{"formula": "RbCaVS4", "sg": "P21/m", "xc": "HSE06", "calculated energy gap [eV]": 2.33}
{"formula": "Rb3Na3CrBr8", "sg": "C2/m", "xc": "r²SCAN+U+rVV10 shifted to the HSE06 gap", "refractive index n (λ → ∞)": 1.64, "electronic contribution to the dielectric constant": 2.67, "refractive index at a wavelength of 589 nm": 1.66, "birefringence in the long-wavelength limit": 0.025, "optical birefringence at 589 nm": 0.026, "Abbe number": 35}
{"formula": "Cr2VO5", "sg": "I41/amd", "xc": "r²SCAN+U shifted to the HSE06 gap", "refractive index at 589 nm (E ⊥ c)": 2.59, "refractive index along the c axis at 589 nm": 2.23}
{"formula": "Cs2AgCl7", "sg": "I4/mmm", "xc": "r²SCAN+rVV10 shifted to the HSE06 gap", "calculated absorption onset relative to the band gap [eV]": 0.11, "direct optical absorption onset E_onset at 10 μm⁻¹ [eV]": 1.81, "limiting efficiency of a 0.5-micrometre-thick solar cell based on the direct absorption spectrum [%]": 25.7}
{"formula": "Y3Mg3Pd2Zn", "sg": "P-62m", "xc": "r2SCAN", "average Bader charge of Y [e]": 1.55, "average Bader charge of Mg [e]": 1.27, "average Bader charge of Pd [e]": -2.76, "average Bader charge of Zn [e]": -2.95}
{"formula": "Ru4O3F9", "sg": "P1", "xc": "r2SCAN", "per-atom electron population of the occupied Ru(4d) states": 5.9, "normalized first moment of the occupied Ru 4d projected density of states about the VBM [eV]": -3.21, "per-atom electron population of the occupied O(2p) states": 4.6, "normalized first moment of the occupied O 2p projected density of states about the VBM [eV]": -5.06, "per-atom electron population of the occupied F(2p) states": 5.5, "normalized first moment of the occupied F 2p projected density of states about the VBM [eV]": -5.58}
{"formula": "CoMn3(PO4)4", "sg": "Pm", "xc": "r²SCAN+U", "Pugh ratio (K/G)": 1.35, "P-wave velocity VP [km s⁻¹]": 5.42, "transverse wave speed cT [km s⁻¹]": 3.31, "mean acoustic wave velocity [km s⁻¹]": 3.66, "characteristic Debye temperature Θ [K]": 484, "minimum lattice thermal conductivity κ_min [W m-1 K-1]": 1.3}
{"formula": "YScOSe2", "sg": "P4/nmm", "xc": "r2SCAN", "in-plane electron effective mass m*ab [m₀]": 0.28}
{"formula": "TaCr3Ga2C2", "sg": "P3m1", "xc": "r2SCAN", "density of states at the Fermi energy [per eV per atom]": 0.24}
{"formula": "AgSe", "sg": "C2/c", "xc": "r2SCAN", "density of states at the Fermi energy [per eV per atom]": 0.35}
{"formula": "Nb2W3Mo6", "sg": "C2/m", "xc": "r2SCAN", "interband contribution to ε2 at 3 eV": 21, "interband contribution to ε2 at 5 eV": 23}
{"formula": "Sc3Zn2In4", "sg": "C2/m", "xc": "r2SCAN", "CIE L*": 76, "CIE a*": 2, "CIELAB yellow-blue coordinate b*": 2, "CIELAB chroma C*": 2}
{"formula": "Rb2CaF4", "sg": "I4/mmm", "xc": "r2SCAN", "Bader volume averaged over Rb sites [Å3]": 26.8, "Bader volume averaged over Ca sites [Å3]": 11.1, "Bader volume averaged over F sites [Å3]": 17.5}
{"formula": "Mg8AuGa2", "sg": "C2/m", "xc": "r2SCAN", "hyperbolic window width [eV]": 0.00, "mean imaginary part of the interband dielectric function from 800 to 2500 nm": 49}
{"formula": "Cs5AuO2(CO3)", "sg": "Pmm2", "xc": "HSE06", "calculated energy gap [eV]": 2.26}
{"formula": "K4CrO4(NO3)2", "sg": "P21/c", "xc": "r2SCAN", "per-atom electron population of the occupied O(2p) states": 4.6, "normalized first moment of the occupied O 2p projected density of states about the VBM [eV]": -2.30}